Compound  Symmetry  Functional  Result
SrPd2As2  P4/nmm  DFT-r2SCAN  R at λ = 450 nm 29 %; R at λ = 550 nm 57 %; R at λ = 633 nm 63 %; R at λ = 650 nm 64 %
NpTl<sub>2</sub>CsI<sub>8</sub>  P-1, No. 2  r²SCAN+U  number of 5f electrons per neptunium atom in filled states 3.9; barycentre of the filled part of the Np 5f band referenced to the Fermi energy -2.41 eV; number of 5p electrons per iodine atom in filled states 5.2; barycentre of the filled part of the I 5p band referenced to the Fermi energy -2.19 eV
VSnMnF<sub>6</sub>  P-31c, No. 163  r²SCAN+U  G-modulus 18.6 GPa; E 51.1 GPa; Poisson ratio 0.38; D<sub>calc</sub> 4.20 g/cc; bulk modulus 65.8 GPa; universal anisotropy index A^U 1.5
Ga<sub>3</sub>AuPt<sub>4</sub>La<sub>2</sub>  P-4m2, No. 115  DFT-r2SCAN  bare intraband plasma frequency ħω_p 3.95 eV; minimum unscreened ħω_p over polarizations 3.53 eV; first (lowest) plasmon energy 12.68 eV; localised surface plasmon Q factor (−ε<sub>1</sub>/ε<sub>2</sub>) for 633 nm light 0.23; solar energy absorption of an opaque layer 40 %; light transmittance τ<sub>v</sub> of a 10 nm layer 35 %
TiNbTe4  P2/m  r²SCAN+rVV10  mean Ti Bader volume 10.9 Å³; mean Nb Bader volume 15.5 Å³; mean Te Bader volume 34.2 Å³
Zn<sub>8</sub>CuIr<sub>2</sub>  Immm, No. 71  DFT-r2SCAN  CIELAB lightness L* 81; a* (CIELAB colour) 1; CIE 1976 b* coordinate 2; chroma C* 3
KGeBS<sub>4</sub>  P2<sub>1</sub>, No. 4  DFT-r2SCAN  mean K Bader volume 22.7 Å³; mean Ge Bader volume 12.8 Å³; mean B Bader volume 3.9 Å³; mean S Bader volume 31.5 Å³
Zn<sub>4</sub>CuPd  C2/m, No. 12  DFT-r2SCAN  bulk modulus 129 GPa